indium gallium oxide (amorphous, 2 In per 1 Ga), O atom (bonded to 3 In and 1 Ga; 3.41 Å from the defect) at an O vacancy (charge 0; the missing O was bonded to 3 In; nearest metals In at 1.7 Å, In at 2.0 Å, In at 2.2 Å, In at 3.2 Å and In at 3.3 Å); r2SCAN (remark: not checked against measurements; a learned potential made the glass; with the core hole its sign may differ); O 1s binding energy shift without final-state effects, relative to the O average in the defect-free film: 0.27 eV; initial-state ΔBE(O 1s) vs. the same atom without the defect: -0.01 eV
amorphous InGaZnO4 generated with a cooling rate of 3 K/ps, O atom (bonded to 2 In and 2 Ga; 3.26 Å from the defect) at interstitial H (charge +1; as a hydroxyl; nearest metals Ga at 2.4 Å, Zn at 2.5 Å, In at 2.9 Å, Zn at 3.0 Å and Ga at 3.3 Å); r2SCAN (remark: not checked against measurements; a learned potential made the glass; without the cell's charged background, about 0.2 eV higher per unit of positive charge; with the core hole its sign may differ); O 1s binding energy shift without final-state effects, relative to the O average in the defect-free film: 0.84 eV; initial-state ΔBE(O 1s) vs. the same atom without the defect: 0.12 eV
indium zinc oxide (amorphous, 1 In per 1 Zn), O atom (bonded to 3 In and 2 Zn; 3.99 Å from the defect) at interstitial H (charge +1; as a hydroxyl; nearest metals Zn at 2.5 Å, In at 2.6 Å, In at 2.6 Å, In at 2.7 Å and In at 3.1 Å); r2SCAN (remark: not checked against measurements; a learned potential made the glass; includes a lasting rearrangement of the glass; without the cell's charged background, about 0.2 eV higher per unit of positive charge; with the core hole its sign may differ); O 1s binding energy shift without final-state effects, relative to the O average in the defect-free film: -0.15 eV; initial-state ΔBE(O 1s) vs. the same atom without the defect: -0.01 eV
indium zinc oxide (amorphous, 2 In per 1 Zn), O atom (bonded to 3 In; 3.09 Å from the defect) at an O vacancy holding one H (charge -1; as H on metal; the missing O was bonded to 3 In; nearest metals In at 1.8 Å, In at 2.0 Å, In at 3.0 Å, In at 3.5 Å and Zn at 3.5 Å); r2SCAN (remark: not checked against measurements; a learned potential made the glass; it may ionize in a larger cell; metals trap two of the electrons, and in HSE06 such forms are almost never as stable as charge +1; includes a lasting rearrangement of the glass; without the cell's charged background, about 0.2 eV higher per unit of positive charge; with the core hole its sign may differ); O 1s binding energy shift without final-state effects, relative to the O average in the defect-free film: -0.12 eV; initial-state ΔBE(O 1s) vs. the same atom without the defect: -0.23 eV
gallium zinc oxide (amorphous, 1 Ga per 2 Zn), O atom (bonded to 2 Ga and 1 Zn; 2.77 Å from the defect) at an O vacancy (charge 0; the missing O was bonded to 1 Ga and 3 Zn; nearest metals Zn at 1.4 Å, Ga at 1.7 Å, Zn at 2.5 Å, Zn at 2.7 Å and Zn at 2.8 Å); r2SCAN (remark: not checked against measurements; a learned potential made the glass; with the core hole its sign may differ); O 1s binding energy shift without final-state effects, relative to the O average in the defect-free film: 0.01 eV; initial-state ΔBE(O 1s) vs. the same atom without the defect: 0.00 eV
gallium zinc oxide (amorphous, 1 Ga per 1 Zn), O atom (bonded to 2 Ga and 1 Zn; 2.22 Å from the defect) at an O vacancy (charge +2; the missing O was bonded to 2 Ga and 2 Zn; nearest metals Ga at 1.8 Å, Ga at 2.0 Å, Zn at 2.1 Å, Zn at 2.6 Å and Zn at 3.4 Å); r2SCAN (remark: not checked against measurements; a learned potential made the glass; without the cell's charged background, about 0.2 eV higher per unit of positive charge; with the core hole its sign may differ); O 1s binding energy shift without final-state effects, relative to the O average in the defect-free film: 0.36 eV; initial-state ΔBE(O 1s) vs. the same atom without the defect: 0.70 eV
indium zinc oxide (amorphous, 1 In per 5 Zn), O atom (bonded to 4 Zn; 3.01 Å from the defect) at interstitial H (charge -1; as H on metal; nearest metals Zn at 1.6 Å, Zn at 1.7 Å, Zn at 2.9 Å, Zn at 3.2 Å and Zn at 3.2 Å); r2SCAN (remark: not checked against measurements; a learned potential made the glass; usually not the lowest form at this charge; includes a lasting rearrangement of the glass; without the cell's charged background, about 0.2 eV higher per unit of positive charge; with the core hole its sign may differ); O 1s binding energy shift without final-state effects, relative to the O average in the defect-free film: 0.01 eV; initial-state ΔBE(O 1s) vs. the same atom without the defect: 0.18 eV
a-InGaZnO (In:Ga:Zn = 1:2:1), O atom (of a hydroxyl; neighbours Zn at 1.95 Å (which has 4 O), Zn at 1.95 Å (4 O), In at 2.64 Å (4 O); H at 0.979 Å; 0.98 Å from the defect) at interstitial H (charge -1; as a hydroxyl; nearest metals Zn at 2.3 Å, Zn at 2.4 Å, Ga at 2.6 Å, Zn at 2.8 Å and Ga at 3.1 Å); r2SCAN (remark: not checked against measurements; a learned potential made the glass; metals trap two of the electrons, and in HSE06 such forms are almost never as stable as charge +1; without the cell's charged background, about 0.2 eV higher per unit of positive charge; with the core hole its sign may differ); O 1s binding energy shift without final-state effects, relative to the O average in the defect-free film: 0.10 eV; initial-state ΔBE(O 1s) vs. the same atom without the defect: -0.52 eV
a-InGaZnO (In:Ga:Zn = 3:1:1), O atom (bonded to 2 In and 2 Zn; to 2 In and 1 Zn without the defect; 2.71 Å from the defect) at interstitial H (charge -1; as a hydroxyl; nearest metals Zn at 2.4 Å, In at 2.6 Å, Ga at 2.6 Å, In at 2.7 Å and In at 2.9 Å); r2SCAN (remark: not checked against measurements; a learned potential made the glass; metals trap two of the electrons, and in HSE06 such forms are almost never as stable as charge +1; includes a lasting rearrangement of the glass; without the cell's charged background, about 0.2 eV higher per unit of positive charge; with the core hole its sign may differ); O 1s binding energy shift without final-state effects, relative to the O average in the defect-free film: 0.05 eV; initial-state ΔBE(O 1s) vs. the same atom without the defect: 0.25 eV
indium gallium oxide (amorphous, 1 In per 5 Ga), O atom (bonded to 2 In and 1 Ga; to 2 In and 2 Ga without the defect; 2.38 Å from the defect) at an O vacancy holding one H (charge +1; as H on metal; the missing O was bonded to 3 Ga; nearest metals Ga at 2.0 Å, Ga at 2.1 Å, Ga at 2.2 Å, In at 3.5 Å and In at 3.7 Å); r2SCAN (remark: not checked against measurements; a learned potential made the glass; without the cell's charged background, about 0.2 eV higher per unit of positive charge; with the core hole its sign may differ); O 1s binding energy shift without final-state effects, relative to the O average in the defect-free film: -0.17 eV; initial-state ΔBE(O 1s) vs. the same atom without the defect: -0.08 eV
gallium zinc oxide (amorphous, 5 Ga per 1 Zn), O atom (bonded to 1 Ga and 2 Zn; 2.65 Å from the defect) at interstitial H (charge -1; as H on metal; nearest metals Zn at 1.6 Å, Ga at 1.7 Å, Ga at 3.0 Å, Ga at 3.1 Å and Ga at 3.6 Å); r2SCAN (remark: not checked against measurements; a learned potential made the glass; usually not the lowest form at this charge; without the cell's charged background, about 0.2 eV higher per unit of positive charge; with the core hole its sign may differ); O 1s binding energy shift without final-state effects, relative to the O average in the defect-free film: -0.77 eV; initial-state ΔBE(O 1s) vs. the same atom without the defect: -0.19 eV
a-InGaZnO (In:Ga:Zn = 1:1:2), O atom (bonded to 4 Zn; 2.90 Å from the defect) at an O vacancy holding one H (charge -1; as H on metal; the missing O was bonded to 1 In, 1 Ga and 2 Zn; nearest metals In at 2.0 Å, Zn at 2.0 Å, Zn at 2.1 Å, Ga at 2.2 Å and Zn at 3.4 Å); r2SCAN (remark: not checked against measurements; a learned potential made the glass; metals trap two of the electrons, and in HSE06 such forms are almost never as stable as charge +1; without the cell's charged background, about 0.2 eV higher per unit of positive charge; with the core hole its sign may differ); O 1s binding energy shift without final-state effects, relative to the O average in the defect-free film: -0.32 eV; initial-state ΔBE(O 1s) vs. the same atom without the defect: 0.06 eV
a-InGaZnO (In:Ga:Zn = 1:1:4), O atom (bonded to 2 In and 2 Zn; 3.16 Å from the defect) at an O vacancy with one H 3.6 Å away (charge -1; as H on metal; the missing O was bonded to 2 In and 2 Zn; the metals nearest to the vacant site are In at 1.8 Å, In at 2.1 Å, Zn at 2.3 Å, Zn at 2.4 Å and In at 3.5 Å); r2SCAN (remark: not checked against measurements; a learned potential made the glass; it may ionize in a larger cell; metals trap two of the electrons, and in HSE06 such forms are almost never as stable as charge +1; without the cell's charged background, about 0.2 eV higher per unit of positive charge; with the core hole its sign may differ); O 1s binding energy shift without final-state effects, relative to the O average in the defect-free film: -0.40 eV; initial-state ΔBE(O 1s) vs. the same atom without the defect: -0.22 eV
gallium zinc oxide (amorphous, 2 Ga per 1 Zn), O atom (bonded to 3 Ga; 2.75 Å from the defect) at an O vacancy holding one H (charge -1; as H on metal; the missing O was bonded to 3 Ga; nearest metals Ga at 1.7 Å, Ga at 1.8 Å, Ga at 2.2 Å, Zn at 2.9 Å and Ga at 3.1 Å); r2SCAN (remark: not checked against measurements; a learned potential made the glass; metals trap two of the electrons; without the cell's charged background, about 0.2 eV higher per unit of positive charge; with the core hole its sign may differ); O 1s binding energy shift without final-state effects, relative to the O average in the defect-free film: 0.29 eV; initial-state ΔBE(O 1s) vs. the same atom without the defect: -0.39 eV
a-InGaZnO (In:Ga:Zn = 3:2:1), O atom (bonded to 2 In, 1 Ga and 1 Zn; 3.79 Å from the defect) at an O vacancy with one H 2.0 Å away (charge -1; as H on metal; the missing O was bonded to 3 In and 1 Ga; the metals nearest to the vacant site are Ga at 1.8 Å, In at 1.8 Å, In at 2.2 Å, In at 2.4 Å and Ga at 3.8 Å); r2SCAN (remark: not checked against measurements; a learned potential made the glass; it may ionize in a larger cell; metals trap two of the electrons, and in HSE06 such forms are almost never as stable as charge +1; without the cell's charged background, about 0.2 eV higher per unit of positive charge; with the core hole its sign may differ); O 1s binding energy shift without final-state effects, relative to the O average in the defect-free film: 0.17 eV; initial-state ΔBE(O 1s) vs. the same atom without the defect: -0.22 eV
a-InGaZnO (In:Ga:Zn = 2:3:1), O atom (bonded to 1 In and 2 Ga; 3.94 Å from the defect) at an O vacancy with one H 6.0 Å away (charge -1; as H on metal; the missing O was bonded to 1 In and 2 Ga; the metals nearest to the vacant site are In at 2.0 Å, Zn at 2.3 Å, Ga at 2.5 Å, Ga at 3.0 Å and In at 3.1 Å); r2SCAN (remark: not checked against measurements; a learned potential made the glass; it may ionize in a larger cell; metals trap two of the electrons, and in HSE06 such forms are almost never as stable as charge +1; without the cell's charged background, about 0.2 eV higher per unit of positive charge; with the core hole its sign may differ); O 1s binding energy shift without final-state effects, relative to the O average in the defect-free film: 0.17 eV; initial-state ΔBE(O 1s) vs. the same atom without the defect: -0.14 eV
a-InGaZnO (In:Ga:Zn = 5:1:6), O atom (bonded to 1 In, 1 Ga and 2 Zn; 3.44 Å from the defect) at an O vacancy holding two H (charge 0; as two H on metals; the missing O was bonded to 4 Zn; nearest metals Zn at 1.9 Å, Zn at 1.9 Å, Zn at 1.9 Å, Zn at 2.2 Å and Ga at 3.5 Å); r2SCAN (remark: not checked against measurements; a learned potential made the glass; with the core hole its sign may differ); O 1s binding energy shift without final-state effects, relative to the O average in the defect-free film: -0.16 eV; initial-state ΔBE(O 1s) vs. the same atom without the defect: -0.03 eV
a-InGaZnO (In:Ga:Zn = 1:3:6), O atom (bonded to 1 Ga and 3 Zn; 3.27 Å from the defect) at an O vacancy (charge 0; the missing O was bonded to 1 Ga and 2 Zn; nearest metals Zn at 1.3 Å, Ga at 1.6 Å, Ga at 2.8 Å, Zn at 2.9 Å and Zn at 3.4 Å); r2SCAN (remark: not checked against measurements; a learned potential made the glass; with the core hole its sign may differ); O 1s binding energy shift without final-state effects, relative to the O average in the defect-free film: -0.56 eV; initial-state ΔBE(O 1s) vs. the same atom without the defect: -0.29 eV
indium zinc oxide (amorphous, 5 In per 1 Zn), O atom (bonded to 4 In; 3.99 Å from the defect) at interstitial H (charge -1; as H on metal; nearest metals In at 1.9 Å, In at 2.0 Å, In at 2.8 Å, Zn at 3.0 Å and In at 3.2 Å); r2SCAN (remark: not checked against measurements; a learned potential made the glass; usually not the lowest form at this charge; includes a lasting rearrangement of the glass; without the cell's charged background, about 0.2 eV higher per unit of positive charge; with the core hole its sign may differ); O 1s binding energy shift without final-state effects, relative to the O average in the defect-free film: -0.39 eV; initial-state ΔBE(O 1s) vs. the same atom without the defect: -0.23 eV
amorphous In-Ga oxide (In:Ga = 1:1), O atom (bonded to 1 In and 2 Ga; 3.43 Å from the defect) at interstitial H (charge -1; as a hydroxyl; nearest metals Ga at 2.6 Å, In at 2.6 Å, In at 2.6 Å, Ga at 3.1 Å and In at 3.2 Å); r2SCAN (remark: not checked against measurements; a learned potential made the glass; it may ionize in a larger cell; metals trap two of the electrons, and in HSE06 such forms are almost never as stable as charge +1; includes a lasting rearrangement of the glass; without the cell's charged background, about 0.2 eV higher per unit of positive charge; with the core hole its sign may differ); O 1s binding energy shift without final-state effects, relative to the O average in the defect-free film: 0.33 eV; initial-state ΔBE(O 1s) vs. the same atom without the defect: 0.17 eV
indium zinc oxide (amorphous, 1 In per 2 Zn), O atom (bonded to 4 Zn; 3.65 Å from the defect) at an O vacancy with one H 3.9 Å away (charge -1; as H on metal; the missing O was bonded to 1 In and 3 Zn; the metals nearest to the vacant site are In at 1.7 Å, Zn at 1.8 Å, In at 2.4 Å, In at 2.5 Å and Zn at 3.2 Å); r2SCAN (remark: not checked against measurements; a learned potential made the glass; it may ionize in a larger cell; metals trap two of the electrons, and in HSE06 such forms are almost never as stable as charge +1; includes a lasting rearrangement of the glass; without the cell's charged background, about 0.2 eV higher per unit of positive charge; with the core hole its sign may differ); O 1s binding energy shift without final-state effects, relative to the O average in the defect-free film: 0.26 eV; initial-state ΔBE(O 1s) vs. the same atom without the defect: -0.33 eV
a-InGaZnO (In:Ga:Zn = 10:1:1), O atom (bonded to 3 In; 3.19 Å from the defect) at an O vacancy (charge 0; the missing O was bonded to 3 In and 1 Ga; nearest metals Ga at 1.7 Å, In at 1.9 Å, In at 2.4 Å, In at 2.9 Å and In at 3.5 Å); r2SCAN (remark: not checked against measurements; a learned potential made the glass; with the core hole its sign may differ); O 1s binding energy shift without final-state effects, relative to the O average in the defect-free film: -0.12 eV; initial-state ΔBE(O 1s) vs. the same atom without the defect: 0.18 eV
a-InGaZnO (In:Ga:Zn = 2:1:2), O atom (bonded to 2 In and 2 Zn; to 2 In and 1 Zn without the defect; 3.27 Å from the defect) at interstitial H (charge -1; as a hydroxyl; nearest metals Zn at 2.6 Å, Zn at 2.7 Å, In at 2.7 Å, Ga at 3.0 Å and Zn at 3.2 Å); r2SCAN (remark: not checked against measurements; a learned potential made the glass; it may ionize in a larger cell; metals trap two of the electrons, and in HSE06 such forms are almost never as stable as charge +1; includes a lasting rearrangement of the glass; without the cell's charged background, about 0.2 eV higher per unit of positive charge; with the core hole its sign may differ); O 1s binding energy shift without final-state effects, relative to the O average in the defect-free film: -0.03 eV; initial-state ΔBE(O 1s) vs. the same atom without the defect: 0.21 eV
amorphous In2O3 (a-In2O3), O atom (bonded to 3 In; 1.58 Å from the defect) at interstitial H (charge -1; as a hydroxyl; nearest metals In at 2.4 Å, In at 2.5 Å, In at 2.7 Å, In at 2.9 Å and In at 2.9 Å); r2SCAN (remark: not checked against measurements; a learned potential made the glass; it may ionize in a larger cell; metals trap two of the electrons, and in HSE06 such forms are almost never as stable as charge +1; includes a lasting rearrangement of the glass; without the cell's charged background, about 0.2 eV higher per unit of positive charge; with the core hole its sign may differ); O 1s binding energy shift without final-state effects, relative to the O average in the defect-free film: -0.04 eV; initial-state ΔBE(O 1s) vs. the same atom without the defect: 0.19 eV
a-InGaZnO (In:Ga:Zn = 2:1:3), O atom (bonded to 1 In and 3 Zn; 3.41 Å from the defect) at an O vacancy (charge +2; the missing O was bonded to 2 In and 1 Zn; nearest metals Zn at 2.1 Å, In at 2.4 Å, In at 2.8 Å, Zn at 3.1 Å and Zn at 3.1 Å); r2SCAN (remark: not checked against measurements; a learned potential made the glass; includes a lasting rearrangement of the glass; without the cell's charged background, about 0.2 eV higher per unit of positive charge; with the core hole its sign may differ); O 1s binding energy shift without final-state effects, relative to the O average in the defect-free film: -0.04 eV; initial-state ΔBE(O 1s) vs. the same atom without the defect: 0.07 eV
gallium zinc oxide (amorphous, 1 Ga per 5 Zn), O atom (bonded to 1 Ga and 2 Zn; 2.86 Å from the defect) at an O vacancy holding one H (charge +1; as H on metal; the missing O was bonded to 1 Ga and 3 Zn; nearest metals Zn at 1.7 Å, Zn at 2.1 Å, Zn at 2.2 Å, Ga at 3.0 Å and Zn at 3.4 Å); r2SCAN (remark: not checked against measurements; a learned potential made the glass; without the cell's charged background, about 0.2 eV higher per unit of positive charge; with the core hole its sign may differ); O 1s binding energy shift without final-state effects, relative to the O average in the defect-free film: 0.16 eV; initial-state ΔBE(O 1s) vs. the same atom without the defect: 0.48 eV
a-InGaZnO (In:Ga:Zn = 1:4:1), O atom (bonded to 1 In, 1 Ga and 1 Zn; to 1 In, 1 Ga and 2 Zn without the defect; 3.99 Å from the defect) at an O vacancy (charge +2; the missing O was bonded to 2 Ga and 1 Zn; nearest metals Zn at 2.0 Å, Ga at 2.3 Å, Ga at 2.6 Å, In at 3.0 Å and Ga at 3.7 Å); r2SCAN (remark: not checked against measurements; a learned potential made the glass; includes a lasting rearrangement of the glass; without the cell's charged background, about 0.2 eV higher per unit of positive charge; with the core hole its sign may differ); O 1s binding energy shift without final-state effects, relative to the O average in the defect-free film: -0.17 eV; initial-state ΔBE(O 1s) vs. the same atom without the defect: -0.26 eV
indium gallium oxide (amorphous, 1 In per 2 Ga), O atom (bonded to 3 Ga; 3.95 Å from the defect) at an O vacancy (charge +2; the missing O was bonded to 2 In and 1 Ga; nearest metals In at 1.6 Å, Ga at 2.6 Å, In at 2.6 Å, Ga at 3.1 Å and Ga at 3.6 Å); r2SCAN (remark: not checked against measurements; a learned potential made the glass; includes a lasting rearrangement of the glass; without the cell's charged background, about 0.2 eV higher per unit of positive charge; with the core hole its sign may differ); O 1s binding energy shift without final-state effects, relative to the O average in the defect-free film: 0.57 eV; initial-state ΔBE(O 1s) vs. the same atom without the defect: -0.21 eV
a-InGaZnO (In:Ga:Zn = 5:1:3), O atom (bonded to 3 In and 1 Ga; to 2 In and 1 Ga without the defect; 3.03 Å from the defect) at interstitial H (charge -1; as H on metal; nearest metals Zn at 1.7 Å, In at 1.9 Å, Zn at 2.5 Å, Ga at 2.9 Å and In at 3.2 Å); r2SCAN (remark: not checked against measurements; a learned potential made the glass; usually not the lowest form at this charge; without the cell's charged background, about 0.2 eV higher per unit of positive charge; with the core hole its sign may differ); O 1s binding energy shift without final-state effects, relative to the O average in the defect-free film: 0.15 eV; initial-state ΔBE(O 1s) vs. the same atom without the defect: -0.02 eV
amorphous Ga2O3, O atom (bonded to 3 Ga; 3.41 Å from the defect) at an O vacancy holding one H (charge -1; as H on metal; the missing O was bonded to 3 Ga; nearest metals Ga at 1.4 Å, Ga at 1.5 Å, Ga at 2.6 Å, Ga at 2.8 Å and Ga at 3.4 Å); r2SCAN (remark: not checked against measurements; a learned potential made the glass; the structure isn't a minimum in HSE06; metals trap two of the electrons; without the cell's charged background, about 0.2 eV higher per unit of positive charge; with the core hole its sign may differ); O 1s binding energy shift without final-state effects, relative to the O average in the defect-free film: -0.12 eV; initial-state ΔBE(O 1s) vs. the same atom without the defect: -0.32 eV
a-InGaZnO (In:Ga:Zn = 1:3:2), O atom (bonded to 2 Ga and 1 Zn; 2.61 Å from the defect) at interstitial H (charge -1; as H on metal; nearest metals Ga at 1.8 Å, In at 2.1 Å, Ga at 2.5 Å, Zn at 2.6 Å and Ga at 2.6 Å); r2SCAN (remark: not checked against measurements; a learned potential made the glass; usually not the lowest form at this charge; without the cell's charged background, about 0.2 eV higher per unit of positive charge; with the core hole its sign may differ); O 1s binding energy shift without final-state effects, relative to the O average in the defect-free film: -0.40 eV; initial-state ΔBE(O 1s) vs. the same atom without the defect: -0.34 eV
indium gallium oxide (amorphous, 3 In per 1 Ga), O atom (bonded to 4 In; 2.79 Å from the defect) at an O vacancy with one H 2.3 Å away (charge -1; as H on metal; the missing O was bonded to 3 In; the metals nearest to the vacant site are In at 1.3 Å, In at 2.0 Å, In at 2.5 Å, In at 3.7 Å and In at 3.8 Å); r2SCAN (remark: not checked against measurements; a learned potential made the glass; the structure isn't a minimum in HSE06; it may ionize in a larger cell; metals trap two of the electrons, and in HSE06 such forms are almost never as stable as charge +1; without the cell's charged background, about 0.2 eV higher per unit of positive charge; with the core hole its sign may differ); O 1s binding energy shift without final-state effects, relative to the O average in the defect-free film: 0.61 eV; initial-state ΔBE(O 1s) vs. the same atom without the defect: 0.39 eV